Calculations on a random alloy of PbTe0.371Se0.629 in Fm-3m with r²SCAN+rVV10 yield a mean Pb–Te NN distance of 3.21 Å and a mean Pb–Se NN distance of 3.10 Å. With HSE06, we obtain for a V_{S} center in rhombohedral NdKS2 in #166 (remark: further charges may be stable; 4f levels left out) a (2+/+) double donor level above the valence band of 2.10 eV, a (2+/+) double donor level below the conduction band of 1.03 eV, a (+/0) donor level above the valence band of 2.98 eV and a (+/0) donor level below the conduction band of 0.15 eV. With r2SCAN, we obtain for the (0 1 1) face of ε-Cu3Sb (outermost layer Cu, subsurface Cu and Cu) a mean tensile surface stress (τ11 + τ22)/2 of 0.9 N/m. With r²SCAN+rVV10 with HSE06 band edges, we obtain for a Co_{Cd} center in tetragonal BeCdTe2 in #122 a (0/−) acceptor level above the valence band of 1.50 eV and a (0/−) acceptor level below the conduction band of 1.24 eV. With r2SCAN, we obtain for one nickel and one palladium atom with their lattice sites swapped in monoclinic PdNiSi2 in #11 (charge: 0) a close anti-site pair energy of 0.25 eV. Calculations on the (001) surface of KNaFeSi4O10 in P-1 (ending in O over O and NaFe) with r²SCAN+U yield an E_surf of 0.72 J/m². Calculations on the (1 0 1) face of tetragonal Pt4Co in #139 (outermost layer half a plane of Co, subsurface Pt) with r2SCAN yield a workfunction of 5.06 eV. With r²SCAN with HSE06 band edges, we obtain for a Sr_{Ag} center in orthorhombic AgNa3O2 in #72 (under the most favorable growth conditions for the defect) an E_form (EF at midgap) of 2.20 eV. With r2SCAN, we obtain for the (1 0 0) face of cubic BiAuPd2 in #225 (outermost layer half a plane of Pd, subsurface AuBi) a displacement of surface palladium atoms away from the middle of the slab of -0.43 Å. Calculations on a Ce_{In} center in bixbyite In2O3 in #206 (24d (0.28, 0, 0.25), at the defect's most favourable chemical potentials) with r²SCAN with HSE06 band edges (remark: further charges may be stable) yield an energy of formation for net charge +1 with the electron chemical potential at the VBM of -1.99 eV and an energy of formation for net charge 0 with the electron chemical potential at the VBM of 0.07 eV. With r2SCAN, we obtain for the (111) surface of PdGe2 in Fm-3m (ending in Ge over Pd) an E_surf of 0.67 J/m². With r2SCAN, we obtain for one cobalt and one vanadium atom with their lattice sites swapped in orthorhombic CoVB3 in #63 (charge: 0) a close anti-site pair energy of 2.82 eV. With r2SCAN, we obtain for the (1 0 1) face of tetragonal Au2Gd5Sb in #140 (outermost layer Gd, subsurface Gd and Gd and, on the other side, outermost layer Au, subsurface Gd) a γ_avg of 1.07 J/m² and a tensile surface stress averaged over both faces and all in-plane directions of 0.7 N/m. With r²SCAN with HSE06 band edges, we obtain for an Al_{Sn} center in Ruddlesden-Popper SnBa2O4 (remark: further charges may be stable) a zero-phonon energy for electron capture at a centre of charge 0 of 3.02 eV, a relaxation energy E_rel (electron capture, initial charge 0) of 0.91 eV, an average phonon energy for electron capture in charge state 0 of 50 meV, a Huang–Rhys factor (lower bound) for electron capture in the 0 charge state of 18.3, a classical barrier for nonradiative electron capture in the 0 charge state of 1.24 eV and a PL peak position for radiative electron capture by the 0 charge state of 2.12 eV. With r²SCAN+rVV10 with HSE06 band edges, we obtain for a Zn_{Te} center in tetragonal ordered Mg0.5Zn0.5Te in #122 (under the most favorable growth conditions for the defect) an energy of formation for net charge +2 with the electron chemical potential at the VBM of 0.78 eV, an energy of formation for net charge +1 with the electron chemical potential at the VBM of 1.75 eV, an energy of formation for net charge 0 with the electron chemical potential at the VBM of 2.90 eV, an energy of formation for net charge -1 with the electron chemical potential at the VBM of 4.90 eV, an energy of formation for net charge -2 with the electron chemical potential at the VBM of 7.41 eV and an energy of formation for net charge -3 with the electron chemical potential at the VBM of 10.71 eV. Calculations on rhombohedral BiGdTe3 in #160 with r²SCAN+rVV10 yield a layer exfoliation energy of 21.6 meV Å⁻², an exfoliation energy per atom of 72 meV/atom, a ΔV_vac across the monolayer of 1.12 eV, a single-layer thickness (outermost atoms, center to center) of 7.35 Å and a monolayer strain on release from the crystal of 0.2 %. Calculations on the (1 0 -2) face of monoclinic MoTbO4F in #14 (outermost layer O, subsurface F and 2 O, from the bulk band edges) with HSE06 (remark: 4f levels left out) yield a valence band maximum below the vacuum level of 8.88 eV. Calculations on a V_{In} center in rhombohedral InBiTe2 in #160 with HSE06 (remark: The perfect crystal gains by a distortion that a defect or a carrier set off in another calculation, so it is probably unstable at 0 K, and these numbers are for the undistorted form) yield a (0/−) acceptor level above the valence band of 0.00 eV and a (0/−) acceptor level below the conduction band of 0.15 eV. With r²SCAN+rVV10, we obtain for the (1 1 0) face of monoclinic Au2MgF8 in #12 (outermost layer F, subsurface AuF) an E_surf of 0.49 J/m². Calculations on a Mg_{La} center in cubic La2O3 (on the 8a site, fractional coordinates 0, 0, 0) with r²SCAN with HSE06 band edges yield a (2+/+) double donor level above the valence band of 0.70 eV, a (2+/+) double donor level below the conduction band of 4.22 eV, a (+/−) transition level above the valence band of 1.16 eV and a (+/−) transition level below the conduction band of 3.76 eV. With r²SCAN with HSE06 band edges, we obtain for N on S's site in Y3ONS2 in C2/m (site 4i at 0.22 0 0.15) a number of unpaired electrons in the 0 charge state of 1 and a number of unpaired electrons in the -1 charge state of 0.00. Calculations on a Ge_{i} center in CdGeP2 chalcopyrite (under the most favorable growth conditions for the defect) with r²SCAN with HSE06 band edges (remark: further charges may be stable) yield an energy of formation for net charge +3 with the electron chemical potential at the VBM of 2.11 eV, an energy of formation for net charge +2 with the electron chemical potential at the VBM of 1.84 eV, an energy of formation for net charge +1 with the electron chemical potential at the VBM of 2.58 eV and an energy of formation for net charge 0 with the electron chemical potential at the VBM of 3.39 eV. With r2SCAN, we obtain for the (1 0 0) face of tetragonal Zn3Rh4Hf in #123 (outermost layer HfRh2Zn, subsurface Rh2Zn2) a workfunction of 4.49 eV. With HSE06, we obtain for the (11-20) face of rhombohedral ordered GeTe0.75Se0.25 in #160 (outermost layer half a plane of Te, subsurface Ge, from the bulk band edges) a CBM depth below vacuum of 4.12 eV.